compound	case	functional	remark	log10 of the rate coefficient for molecular desorption in s⁻¹ at 250 °C	log10 of the rate coefficient for molecular desorption in s⁻¹ at 400 °C	log10 of the rate coefficient for molecular desorption in s⁻¹ at 550 °C
methyl-terminated amorphous SiO2 with residual OH (2.8 Si-CH3 and 1.4 OH per nm²), a model of SiOCH	TaCl5 adsorbed on a full inhibitor layer of (dimethylamino)trimethylsilane (bound by SiMe3(NMe2) + H* → SiC3H9* + C2H7N; 0.7 per nm²), cell footprint 1.45 nm²	transition-state theory on HSE06-D3(BJ)//r²SCAN+rVV10	not checked against measurements; one patch of a glass that a learned potential made; the slab may have a lower form; with estimated vibrations	11.1	12.3	13.1